PET-MAD-S 1.6+D3(BJ) (machine-learned potential) predicts that w-BN (+2% uniaxial strain along [0001], other dimensions held) has an energy relative to the unstrained cell of 7.331 meV/atom and a uniaxial stress, positive in tension of 19.41 GPa.
MACE-MPA-0 (machine-learned potential) predicts that MgCdGa₄O₈ (F4̄3m) (-1% uniaxial strain along [110]) has an energy relative to the unstrained cell of 0.617 meV/atom and a uniaxial stress, positive in tension of -1.746 GPa.
vdW-DF-cx gives cubic WO₃ (-4.5% uniaxial strain along [001], other dimensions held) an energy relative to the unstrained cell of 67.61 meV/atom and a uniaxial stress, positive in tension of -37.07 GPa.
MACE-MPA-0 (machine-learned potential) gives IrPt₂NiSi₄ (Pm) (+0.75% biaxial strain in the (100) plane) an energy relative to the unstrained cell of 1.516 meV/atom and a mean in-plane stress, positive in tension of 2.239 GPa.
DFT (LDA) predicts that Hg₂Zn₅S₆Te (R3m) (-2% biaxial strain in the (0001) plane) has an energy relative to the unstrained cell of 6.431 meV/atom and a mean in-plane stress, positive in tension of -2.431 GPa.
PET-OMAD-S (machine-learned potential) predicts that Cd₂HgS₂Se (P3m1) (+1.6% biaxial strain in the (0001) plane, other dimensions held) has an energy relative to the unstrained cell of 5.073 meV/atom and a mean in-plane stress, positive in tension of 1.904 GPa.
DFT (LDA) gives Hg2SSe (P3m1) (+0.5% uniaxial strain along [0001]) an energy relative to the unstrained cell of 0.130 meV/atom and a uniaxial stress, positive in tension of 0.341 GPa.
PET-MAD-S 1.6+D3(BJ) (machine-learned potential) predicts that Cs₂PbCdCl₆ (P4/mmm) (+0.5% biaxial strain in the (001) plane) has an energy relative to the unstrained cell of 0.320 meV/atom and a mean in-plane stress, positive in tension of 0.311 GPa.
DFT-PBE predicts that Ag₈Cu₇Al (P3m1) (-1.5% uniaxial strain along [11-20]) has an energy relative to the unstrained cell of 0.965 meV/atom and a uniaxial stress, positive in tension of -1.381 GPa.
SevenNet-l3i5+D3(BJ) (machine-learned potential) gives Ta₃Nb₃Br₁₆ (Cm) (-0.5% biaxial strain in the (001) plane) an energy relative to the unstrained cell of 0.500 meV/atom and a mean in-plane stress, positive in tension of -0.640 GPa.
DFT-r2SCAN predicts that SnSi₂Ge₃ (P3m1) (+0.5% biaxial strain in the (0001) plane) has an energy relative to the unstrained cell of 0.544 meV/atom and a mean in-plane stress, positive in tension of 0.833 GPa.
DFT-PBEsol gives α-Ga₂O₃ (-1% biaxial strain in the (0001) plane) an energy relative to the unstrained cell of 3.039 meV/atom and a mean in-plane stress, positive in tension of -4.717 GPa.
DFT (LDA) predicts that SiGe (Ama2) (-1.6% uniaxial strain along [100]) has an energy relative to the unstrained cell of 2.662 meV/atom and a uniaxial stress, positive in tension of -2.609 GPa.
PET-MAD-S 1.6 (machine-learned potential) gives wurtzite MgTe (+3% biaxial strain in the (10-10) plane) an energy relative to the unstrained cell of 10.15 meV/atom and a mean in-plane stress, positive in tension of 1.599 GPa.
GFN1-xTB (tight binding) predicts that ZB GaAs (+6.75% shear strain between [110] and [001]) has an energy relative to the unstrained cell of 12.68 meV/atom and a shear stress of 2.530 GPa.
PET-OMAD-S (machine-learned potential) predicts that Zn2SSe (P3m1) (-0.5% biaxial strain in the (0001) plane) has an energy relative to the unstrained cell of 0.468 meV/atom and a mean in-plane stress, positive in tension of -0.731 GPa.
MACE-MPA-0 (machine-learned potential) predicts that BaSr₂Ti₃O₉ (P3̄m1) (-2% biaxial strain in the (0001) plane) has an energy relative to the unstrained cell of 11.96 meV/atom and a mean in-plane stress, positive in tension of -7.836 GPa.
DFT-PBEsol predicts that MgZnO₂ (R3̄m) (+2% uniaxial strain along [1-100], other dimensions held) has an energy relative to the unstrained cell of 3.334 meV/atom and a uniaxial stress, positive in tension of 5.914 GPa.
rigid-ion Morse (force field) gives Ba₂ZrTiO₆ (P4/mmm) (+3% biaxial strain in the (001) plane, other dimensions held) an energy relative to the unstrained cell of 28.08 meV/atom and a mean in-plane stress, positive in tension of 9.915 GPa.
DFT-PBEsol predicts that YSc₂AlN₄ (Cm) (+0.75% biaxial strain in the (100) plane) has an energy relative to the unstrained cell of 1.586 meV/atom and a mean in-plane stress, positive in tension of 3.119 GPa.
RPBE gives Na2LiF3 (P-3m1) (-1% biaxial strain in the (0001) plane) an energy relative to the unstrained cell of 0.797 meV/atom and a mean in-plane stress, positive in tension of -0.982 GPa.
DFT-PBEsol predicts that Cs₆OBr₄ (R3̄c) (-0.75% biaxial strain in the (10-10) plane) has an energy relative to the unstrained cell of 0.414 meV/atom and a mean in-plane stress, positive in tension of -0.183 GPa.
Stillinger-Weber (force field) gives CdZnSSe (Pmm2) (+2.25% biaxial strain in the (100) plane) an energy relative to the unstrained cell of 9.234 meV/atom and a mean in-plane stress, positive in tension of 2.713 GPa.
EAM (force field) gives WPt (Pmma) (-3% biaxial strain in the (100) plane, other dimensions held) an energy relative to the unstrained cell of 40.83 meV/atom and a mean in-plane stress, positive in tension of -14.05 GPa.
DFT-PBEsol gives zinc-blende GaN (-1.2% biaxial strain in the (110) plane) an energy relative to the unstrained cell of 4.318 meV/atom and a mean in-plane stress, positive in tension of -4.998 GPa.
MACE-MPA-0 (machine-learned potential) gives ScGaN2 (P3m1) (+4.5% biaxial strain in the (11-20) plane, other dimensions held) an energy relative to the unstrained cell of 38.48 meV/atom and a mean in-plane stress, positive in tension of 9.858 GPa.
SevenNet-0 (machine-learned potential) gives Al₈AsP₃Sb₄ (R3m) (+2% uniaxial strain along [11-20]) an energy relative to the unstrained cell of 1.899 meV/atom and a uniaxial stress, positive in tension of 1.204 GPa.
MACE-MPA-0 (machine-learned potential) predicts that HfNbO₄ (P4̄m2) (-3% uniaxial strain along [100]) has an energy relative to the unstrained cell of 5.887 meV/atom and a uniaxial stress, positive in tension of -5.601 GPa.
PW91 gives a sheet of GeSSe (-1.5% biaxial strain in its plane) (remark: doubtful) an energy relative to the unstrained cell of 5.562 meV/atom.
SevenNet-0+D3(BJ) (machine-learned potential) gives PbZrO₃ (P4mm) (+3.6% biaxial strain in the (100) plane, other dimensions held) an energy relative to the unstrained cell of 28.79 meV/atom and a mean in-plane stress, positive in tension of 7.576 GPa.
GFN1-xTB (tight binding) gives luzonite Ga₃AlAs₄ (P4̄3m) (+2.4% biaxial strain in the (001) plane) an energy relative to the unstrained cell of 6.082 meV/atom and a mean in-plane stress, positive in tension of 1.695 GPa.
MACE-MPA-0 (machine-learned potential) gives Na2Pt (P63/mmc) (+1.5% biaxial strain in the (10-10) plane) an energy relative to the unstrained cell of 0.762 meV/atom and a mean in-plane stress, positive in tension of 0.388 GPa.